DFT results

hydroxylated monoclinic HfO2(-111) with 2.3 terminal and 2.3 bridging OH/nm², reaction O-H* + Ta(NMe2)5 → O-Ta(NMe2)4* + HNMe2 (first ligand exchange), surface supercell of 1.31 nm² by r2SCAN+rVV10 (remark: this method missed its lab check on barriers; a barrierless path may exist; the path ends above the lowest product, and the step's own rise may be far lower) -> overall activation energy, largest rise from any state to a later one, with desorption included 0.88 eV
inward diffusion of Cl on Ni-terminated δ-Ni2Si (100), axes b < a < c, 1.9 Cl atoms/nm², from its most stable site on the surface to that 2.15 to 4.3 Å deep by RPBE on rescaled rev-vdW-DF2 geometries (remark: not checked against measurements; a whole plane shifted sideways, so it may depend on the slab's size; the saddle leads to a state with a displaced host atom) -> Ea (overall, without ZPE) 7.37 eV
α-cristobalite SiO2(101) with 4.9 single silanols per nm², reaction O-H* + La(iPrCp)3 → O-La(iPrCp)2* + iPrCpH (first ligand exchange), 1.63 nm² cell by r2SCAN+rVV10 (remark: this method missed its lab check on barriers; the path ends above the lowest product, and the step's own rise may be far lower) -> overall activation energy (maximum energy increase from any state to any later state, including desorption) 1.39 eV
LaF3(0001), ligand transfer F* + AlCl(CH3)2 → CH3* + AlFCl(CH3), which hands CH3 to a top La atom (originally bonded to 9 F; already with 1 CH3 in place of as many F), cell area 1.33 nm² by HSE06-D3(BJ)//r2SCAN+rVV10 (remark: r2SCAN+rVV10 missed its lab check on barriers; a higher saddle may lie on the way; a lower path may exist; the ligand ends on another atom) -> overall energy barrier, desorption included (largest energy rise from any state to any later state) 2.91 eV
hydroxylated α-Al2O3(0001), with 15.3 bridging OH per nm², reaction O-H* + O-Zn(OH)* → (O)2Zn* + H2O (condensation; following O-H* + ZnMe2 → O-ZnMe* + CH4 and then O-ZnMe* + H2O → O-Zn(OH)* + CH4; the grafted Zn is bonded to one O and two OH of the surface), 1.37 nm² cell by RPBE//r2SCAN+rVV10 (remark: not checked against measurements; the path ends above the lowest product, and the step's own rise may be far lower) -> overall activation energy (maximum energy increase from any state to any later state, including desorption) 1.90 eV
near-surface B out-diffusion in Ru(10-11), θ_B = 1.5 nm⁻², IS: lowest subsurface minimum at depth ≤ 2.15 Å, FS: lowest on-surface minimum by r2SCAN+rVV10 on rescaled rev-vdW-DF2 geometries (remark: not checked against measurements; a host atom moved far off its site) -> Ea (overall, without ZPE) 0.37 eV